Simulation summary

Calculations on NbTaTi₂(112) surface [Immm] with r2SCAN+rVV10 yield an E_surf of 2.34 J/m^2.
With our DFT code (LDA), we obtain for strained Si(111) (+2.5%) functionalized with ⅔ monolayer of H and ⅓ monolayer of Br a grafting energy of -0.261 eV per site, an ionization energy I of 5.12 eV and an electron affinity χs of 4.81 eV.
Calculations on Ga₃AuBa [I4mm] with r²SCAN yield a net magnetization of 0.00 μB per atom.
With r²SCAN, we obtain for TeOBr₂ [P2₁/m] an electronic part of the relative permittivity at the r²SCAN level of 5.41.
Calculations on TiHfSe(001) surface [P4/nmm] with r2SCAN+rVV10 yield a WF of 3.77 eV.
Calculations on CFI-framework SiO₂ at 270 K and 2 bar (Xe/Kr mixture with 20% Xe, desorption pressure 0.02 bar) with VASP (PBE-D3) yield a working capacity (WC) of 0.641 mmol/g and a percentage released of 54.5 %.
With r2SCAN+rVV10, we obtain for the (0001) surface of CsAs4O6I [P6/mmm] a semilocal IP of 6.19 eV and an electron affinity Eea calculated with a semilocal XC functional of 3.17 eV.
With r²SCAN, we obtain for NiCsAs [Pnma] (remark: the magnetic order is undecided) a net magnetization of 0.00 μB per atom.
Calculations on Y₂GeI₂ [R-3m] with r2SCAN+rVV10 yield a net magnetization of 0.00 μB per atom.
With r²SCAN, we obtain for the H interstitial in Cu₄LaBa [P6/mmm] a H binding energy (one added atom) of 0.42 eV, a lattice volume expansion due to a single hydrogen interstitial of 3.4 Å³ and a change in total cell magnetisation on addition of one hydrogen atom of 0.00 μB.
Calculations on BiLi₂Rb [Pmmn] with a fit to the RPA's screening (on r2SCAN's bands) yield a screening parameter of 1.05 Å⁻¹.
With PBE, we obtain for the (0001) surface of PbTaS2 [P-6m2] an E_surf of 0.33 J/m^2.
With VASP (PBE+U), we obtain for the Ca dopant in Ga₃₀In₆N₃₆ a level position in the gap, Et − E_VBM of 0.5870 eV, a log₁₀ of the hole capture constant cp of -5.64 cm³/s, a DLTS T_max of 253 K and an optical emission energy Eem of 1.49 eV.
With r2SCAN ΔSCF with a full core hole, we obtain for the F-Si(O)-CH₂-Si-Br surface dimer at ε = +1% a ΔBE(Si 2p, right atom) of 1.04 eV.
With r2SCAN+rVV10, we obtain for InCl(001) surface [P4/nmm] an ionization potential of 5.57 eV.
Calculations on BiNiCe [P6₃/mmc] with r2SCAN+rVV10 yield an E_f of -0.61 eV per atom.
Calculations on BAs doped to 10^19.43 cm⁻³ with beryllium and grown at 700 °C with the anion chemical potential a fraction 0.25 of the way from the anion-poor to the anion-rich limit with our DFT code (r2SCAN) yield a log10 of the hole concentration in cm⁻³ of 19.43, an acceptor depth of 0.0464 eV and a supersaturation expressed as a chemical potential difference of 0.170 eV.
With r2SCAN+rVV10, we obtain for the (0001) surface of TlScSe2 [R-3m] a semilocal IP of 3.36 eV and an electron affinity Eea calculated with a semilocal XC functional of 2.70 eV.
With r2SCAN+rVV10, we obtain for TlBi(PO4)2 [C2/m] an E_f of -1.94 eV per atom.
Calculations on Pd(100)|MgO|NiO|MgO at −0.65% strain with PBE+U yield a work function W of 3.49 eV, an energy of ordering (ΔE_order) of 108 meV, a film stress of -26.3 N/m and an interfacial work of separation of 0.685 J/m^2.
Calculations on Al3WN5 [P1] with r²SCAN yield an E_f of -1.02 eV per atom.
With our DFT code (r2SCAN), we obtain for GaP–45% GaAs solid solution with 10^19.15 cm⁻³ Be doping, grown at 900 °C (anion share 0.5) a log10 of the hole concentration in cm⁻³ of 19.15, a common logarithm of the compensating charge per cubic centimetre of 12.71 and a supersaturation expressed as a chemical potential difference of -0.637 eV.
Calculations on Be₂Pd [I4/mmm] with r²SCAN yield an average volume per atom of 11.4 A^3/atom.
Calculations on Ru: the Ru(0001) surface with 2 O and 1 H added, structure 9eda89 with our DFT code (PBEsol) yield an energy referenced to the starting point of -0.34 eV.